Simulation summary

HSE06 predicts that a substitutional tin impurity at the titanium site (Sn_Ti) in D022 titanium trialuminide (1 out of 9) has a density of electronic states g(E) within roughly 0.4 eV on either side of the Fermi level of 0.317 states/eV per atom. r2SCAN gives a substitutional arsenic impurity at the selenium site (As_Se) (next to 1 Nb and 2 Ti) in a sheet of Nb₂TiSe₆ (1 out of 18) a density of electronic states g(E) within roughly 0.4 eV on either side of the Fermi level of 0.459 states/eV per atom. OFR2 gives a substitutional molybdenum impurity at the zirconium site (Mo_Zr) in ZrCu₅ (P6/mmm) (1 out of 6) a density of electronic states g(E) within roughly 0.4 eV on either side of the Fermi level of 0.699 states/eV per atom. BEEF-vdW gives CsCl-type TiRu a density of electronic states g(E) within roughly 0.4 eV on either side of the Fermi level of 0.321 states/eV per atom. HSEsol predicts that a neutral zinc-on-hafnium antisite (Zn_Hf) in HfAuZn₄ (P6/mmm) (36-atom host supercell) has a density of electronic states g(E) within roughly 0.4 eV on either side of the Fermi level of 0.270 states/eV per atom. PBEsol gives a neutral gallium vacancy (V_Ga) (site 2 of 3) in Ba₂PdAu₃Ga₄ (P4̄m2) (30-atom host supercell) a density of electronic states g(E) within roughly 0.4 eV on either side of the Fermi level of 0.557 states/eV per atom. optPBE-vdW predicts that a neutral Al vacancy (site 1 of 5) in Ba2ZnAl7 (P-4m2) (40-atom cell) has a density of electronic states g(E) within roughly 0.4 eV on either side of the Fermi level of 0.351 states/eV per atom. rev-vdW-DF2 predicts that PdAl (P213) has a density of electronic states g(E) within roughly 0.4 eV on either side of the Fermi level of 0.273 states/eV per atom. optB88-vdW gives Hf₂PtGa₂ (C2/m) a density of electronic states g(E) within roughly 0.4 eV on either side of the Fermi level of 0.601 states/eV per atom. HSE06 predicts that a substitutional nickel impurity at the iron site (Ni_Fe) (site 2 of 2) in Fe₂CoPt₃ (P4/mmm) (25% Ni-doped) has a density of electronic states g(E) within roughly 0.4 eV on either side of the Fermi level of 0.415 states/eV per atom, a degree of spin polarisation around E_F of -47.33 %, a total spin moment m_s of the cell of 17.6 μB and a maximum spin magnetic moment on a single atom of 3.497 μB. r2SCAN+SOC gives ScAu₅ (P6̄2m) a density of electronic states g(E) within roughly 0.4 eV on either side of the Fermi level of 0.478 states/eV per atom. HSE06 gives Li substituting for Ag (site 1 of 4) in Ba3Ag8 (Immm) (1 in 24) a density of electronic states g(E) within roughly 0.4 eV on either side of the Fermi level of 0.343 states/eV per atom. HSEsol+SOC predicts that YRuAl11 (P-1) has a density of electronic states g(E) within roughly 0.4 eV on either side of the Fermi level of 0.345 states/eV per atom. HSE06 predicts that a substitutional cobalt impurity at the ruthenium site (Co_Ru) in TiRu₂Ni₂Al₃ (Amm2) (12.5% Co-doped) (remark: doubtful: the k-mesh, or the interpolation on it, may be too coarse) has a density of electronic states g(E) within roughly 0.4 eV on either side of the Fermi level of 0.296 states/eV per atom. rev-vdW-DF2 predicts that a neutral H interstitial in Sc8Ta (I4/mmm) (27-atom cell) has a density of electronic states g(E) within roughly 0.4 eV on either side of the Fermi level of 1.513 states/eV per atom. PBEsol+SOC gives a neutral cobalt vacancy (V_Co) (next to 12 Co) in Co₄Cu (I4/mmm) (25-atom host supercell) a density of electronic states g(E) within roughly 0.4 eV on either side of the Fermi level of 1.182 states/eV per atom, a total spin moment m_s of the cell of 31.05 μB, a maximum spin magnetic moment on a single atom of 1.694 μB and a largest single-atom μ_orb (magnitude) of 0.089 μB.